| Formula | Symmetry | Case | Theory | Remark | Result |
|---|---|---|---|---|---|
| B-tantalum pentoxide | - | interstitial Ag | DFT (r2SCAN) | this charge state isn't settled | Bader charge on Ag for defect charge state q = +3 1.21 e |
| reaction Ru(acac)2(CO)2* → Ru(acac)(CO)2* + acac* on Ru(0001) precovered with 5.7 NH per nm² | - | 1.59 nm² cell, acac: acetylacetonate | harmonic transition-state theory on optB88-vdW//rev-vdW-DF2 | the same calculation in rev-vdW-DF2 missed its lab check on clean surfaces' barriers; DFT didn't follow the whole path; may be too fast, as any rise to the separated fragments isn't counted | log₁₀ of the forward rate constant k_f (s⁻¹) at 200 °C 6.7; log₁₀ of the forward rate constant k_f (s⁻¹) at 300 °C 8.0; log₁₀ of the forward rate constant k_f (s⁻¹) at 400 °C 9.0 |
| reaction CNH2(a) → CNH(a) + H(a) on IrSi(011), Si termination, b < a < c axis convention | - | - | optB88-vdW//rev-vdW-DF2 | not checked against measurements | surface reaction energy ΔE, each adsorbate in its own cell -0.06 eV |
| interstitial hydrogen close to the interface of a-HfO2 on 1L MoS2 | - | 0.3 Å into the monolayer MoS2 from interface 1, bonded to 1 O at charge +1, bonded to 1 Hf at charge -1 | HSE06+D3(BJ) | one site in one model; its depth differs with its charge | total spin magnetization in charge state -1 0.00 Bohr magnetons; shortest bond length of the H atom, to Hf, charge state -1 1.916 Å; IAO charge on the hydrogen atom (q = -1) -0.37 e |
| *CH3C(N)NCH2O → *CH3C(N)NCHO + *H over Cu(111) | - | - | RPBE//rev-vdW-DF2 | not checked against measurements | surface reaction energy ΔE, each adsorbate in its own cell -0.52 eV |
| amorphous oxide with a metal composition of In:Ga:Zn = 5:1:6 | - | O atom (bonded to 3 In and 1 Zn; to 2 In and 2 Zn without the defect; 2.70 Å from the defect) at interstitial H (charge -1; as a hydroxyl; nearest metals Zn at 2.3 Å, Zn at 2.4 Å, In at 2.7 Å, In at 2.7 Å and In at 3.1 Å) | DFT (r2SCAN) | not checked against measurements; a learned potential made the glass; metals trap two of the electrons, and in HSE06 such forms are almost never as stable as charge +1; includes a lasting rearrangement of the glass; without the cell's charged background, about 0.2 eV higher per unit of positive charge; with the core hole its sign may differ | ΔE_B(O 1s, initial state) with respect to the pristine-film O average 0.07 eV; O 1s binding energy shift in the initial-state approximation, relative to the same atom without the defect 0.23 eV |
| zincblende GeSi | - | Mg on the Si site, ordered approximant, net defect charge -2 e | hybrid DFT (HSE06) | - | on-site IFC of Mg (isotropic) 8.6 eV/Å² |
| amorphous porous organosilicate (SiCOH) with a 2:3 molar ratio of methyl groups to silicon (Si27C18O45H54 structural model) | - | reaction Si-O + HF → Si-F + H-O of one molecule with one Si-O bond, site selected for a low-energy activated complex, Si–O distance 1.62 Å, first shell of 3 O and 1 C for the attacked Si and 2 Si for the leaving O, Si–O–Si = 136° | r2SCAN on r2SCAN+rVV10 geometries | not checked against measurements; the glass is a bond-switching model | E(pre-reaction complex) − E(empty glass) − E(free molecule) -0.38 eV |
| Ga-doped tetragonal (P42/nmc) Hf0.5Zr0.5O2 with Ga on 12.5% of cation sites and compensating vacancies on 3.12% of O sites | - | ε_xx = ε_yy = -2% referred to the polar phase's (111) plane, this phase's own lowest-energy orientation, one SQS realization, Hf14Zr14Ga4O62 | r2SCAN+rVV10 | the tetragonal cell is distorted, and is tetragonal only on average | effective CN of O 3.2; mean interatomic distance from O to its bonded neighbors 2.102 Å |
| InGaZnO4 in the amorphous phase | - | O atom (bonded to 1 In, 1 Ga and 1 Zn; to 2 Ga and 1 Zn without the defect; 3.05 Å from the defect) at an O vacancy holding one H (charge -1; as H on metal; the missing O was bonded to 1 In, 2 Ga and 1 Zn; nearest metals Ga at 1.8 Å, Ga at 2.1 Å, In at 2.3 Å, Zn at 2.4 Å and In at 3.7 Å) | HSE06 on r2SCAN geometries | such values missed their lab check; a learned potential made the glass; metals trap two of the electrons, and in HSE06 such forms are almost never as stable as charge +1 | C_Q(¹⁷O) -4.98 MHz |
| 4H-SiC | P63mc | interstitial C next to interstitial O, 4H polytype, charge +1, spin 1/2, about Cs symmetry, nucleus: O with 1 C at 1.46 Å and 2 Si at 1.67 to 1.74 Å, part of the defect, 2.18 Å from the atom with the most spin | DD-PBE0 on HSE06 geometries | - | isotropic ¹⁷O hyperfine constant A_iso 2.21 MHz; oxygen-17 anisotropic hyperfine constant b, defined by A∥ = a + 2b -0.35 MHz; ¹⁷O nuclear quadrupole coupling e²Qq/h 7.19 MHz; ∫(ρ↑ − ρ↓) dV over the atom's Voronoi cell 0.005 electrons |
| amorphous Ga-Zn oxide (Ga:Zn = 1:1) | - | H atom (neighbours Ga at 1.56 Å (which has 2 O), Ga at 1.96 Å (4 O); nearest O at 2.30 and 2.50 Å) at an O vacancy holding one H (charge 0; as H on metal; the missing O was bonded to 1 Ga and 2 Zn; nearest metals Ga at 1.6 Å, Zn at 1.7 Å, Zn at 2.3 Å, Ga at 3.2 Å and Ga at 3.4 Å) | HSE06 on r2SCAN geometries | not checked against measurements; a learned potential made the glass; this form is never the stable one in HSE06 | ¹H a_iso 150 MHz; A_min(¹H) (hyperfine principal value of smallest magnitude) 148 MHz; principal hyperfine parameter A_ii of ¹H (second largest in magnitude) 150 MHz; largest-magnitude principal value of the ¹H hyperfine tensor 153 MHz |
| pseudomorphic Pd on Ru(0001) | - | 3 monolayers | r2SCAN+rVV10 | - | work function, φ 5.38 eV; d_min(first layer–Ru_sub) 2.74 Å; Bader charge per atom in the first layer -0.08 e; magnitude of the Hirshfeld spin moment per top-layer atom 0.14 Bohr magnetons; d-band centre of the outermost atomic layer, referenced to the Fermi energy -1.92 eV |
| gaseous Pd(OH) | - | name: hydroxopalladium | ωB97M-V//ωB97X-D3(BJ) | - | energy change on structural relaxation of the cation after vertical ionization -0.05 eV; ΔE_relax (anion, neutral geometry → anion geometry) -0.04 eV |
| HgTl | Pm-3m | r2SCAN lattice parameters and atomic positions | PBEsol + Boltzmann transport with a constant relaxation time | the same calculation in r2SCAN missed its lab check on Hall coefficients for a constant mean free path | normal Hall coefficient at 295 K (low field, negative for n-type conduction) -2.29 ×10⁻¹⁰ m³/C |
| one Ca atom on free-standing graphene with a six-atom hole (one ring) whose 6 rim atoms are replaced by O | - | - | rev-vdW-DF2 on r2SCAN+rVV10 geometries | the same calculation in r2SCAN+rVV10 missed its lab check | binding energy at the most stable site, relative to the free atom (positive = bound) 1.88 eV; energy of the lowest-energy site referenced to the adatom on the pristine sheet -0.97 eV |
| zincblende cadmium sulfide | F-43m | interstitial Cl | r2SCAN with HSE06 band edges | a lower state may be missing | zero-phonon line (ZPL) for hole capture at q = -1 1.14 eV; d_FC (hole capture, initial charge state -1) 0.60 eV; full width at half maximum of the emission band at 300 K for hole capture at charge -1 0.42 eV |
| single SnTe sheet adopting the SnS crystal structure | - | uniform polarization reversal at fixed lattice, s is the path length over all atoms | r2SCAN+rVV10 | not checked against measurements | polar displacement of the metal atoms along the armchair direction at s = 0.06 Å 0.19 Å; polar displacement of the metal atoms along the armchair direction at s = 0.12 Å 0.14 Å; polar displacement of the metal atoms along the armchair direction at s = 0.18 Å 0.10 Å; polar displacement of the metal atoms along the armchair direction at s = 0.23 Å 0.05 Å; polar displacement of the metal atoms along the armchair direction at s = 0.29 Å 0.00 Å |
| amorphous oxide with a metal composition of In:Ga:Zn = 2:3:1 | - | Ga atom (bonded to 4 O at 1.80 to 1.88 Å), quenched structure 2, no defects | DFT (r2SCAN) | such values missed their lab check; a learned potential made the glass | ⁷¹Ga C_Q -15.5 MHz; EFG tensor asymmetry 0.63 |
| gaseous InMe(CF3)⁺ | - | cation of: methyl(trifluoromethyl)indium | ωB97M-V//ωB97X-D3(BJ) | - | GS spin multiplicity 1 |
| O vacancy in the near-interface region of amorphous Al2O3 on (001)-oriented bixbyite In2O3 | - | 2.4 Å into the bixbyite In2O3 from interface 1, at a site bonded to 4 In, Fermi level at the VBM of bixbyite In2O3, against O2 molecules | HISS | one site in one model; not checked against measurements | formation energy of the +2 charge state -2.46 eV; formation energy of the +1 charge state 1.08 eV; formation energy of the 0 charge state 4.44 eV |
| the Σ99 (771)[1-10] symmetric tilt grain boundary in diamond-cubic Ge | - | - | DFT (r2SCAN) | from thin grains and few k-points, so it can be tenths of an eV off; a lower structure may exist; may depend on the cell's size | calculated band gap E_g 0.02 eV |
| gaseous AlCpCl2⁻ | - | doublet, rearranged, anion of: dichloro(cyclopentadienyl)aluminium | ωB97X-D3(BJ) | - | Al partial atomic charge (Hirshfeld) 0.21 e; q_Hirshfeld per Cl atom -0.36 e; Hirshfeld spin population on the Al atom 0.72; Hirshfeld spin on each Cl 0.07 |
| Cu2O(100) slab with 5.6 bridge-bonded OH per nm² (native Cu oxide model) | - | reaction RuCpEt(CO)2 → C9H9O2Ru* + H* (by C-H scission; RuCpEt(CO)2 = dicarbonyl(cyclopentadienyl)(ethyl)ruthenium), surface cell area 1.43 nm², p = 10 Pa | transition-state theory on optB88-vdW//r2SCAN+rVV10 | r2SCAN+rVV10 missed its lab check on sticking probabilities; with estimated vibrations | common logarithm of the forward reaction rate coefficient (per second, from the adsorbed state) at 250 °C 0.2 |